compound, space group, method, result
C₄H₁₆Cl₄FeN₂, "P2₁/c, monoclinic", DFT-LDA, largest single-site spin moment (m_max) 3.282 Bohr magnetons
CsKGe₂Bi₂, "P3m1, trigonal", DFT (PBEsol), cell volume per atom 35.3 Å3/atom